Simulation summary

formula; symmetry; functional; remark; mixing energy relative to LaCu2O4 and YCu2O4 in the I41/a structure [meV per atom]
LaYCu4O8; I-4; optPBE-vdW; doubtful: it includes the strain energy of another functional's geometry; 2.383